1. CdZnGe4O10 (No. 38), in the unit cell of CdZnSn4O10: r2SCAN mean nearest-neighbour distance 2.010 Å, mean bond length between the Ge site and its 6 nearest neighbours 2.052 Å
2. MgSnSe2 (No. 31), in the unit cell of MgZnSe2: PBEsol mean nearest-neighbour distance 2.802 Å, mean bond length between the Sn site and its 4 nearest neighbours 2.914 Å
3. Mg5Se2Te3 (No. 12), [100], [010] shear strain component = +1.12%: PBE mean nearest-neighbour distance 2.798 Å, minimum first-shell distance around Mg 2.719 Å, maximum first-shell bond length around magnesium 3.059 Å
4. IrCuAl (No. 69), in the unit cell of CoCuAl: PBEsol mean nearest-neighbour distance 2.382 Å, mean radius of the first coordination shell around the iridium site 2.451 Å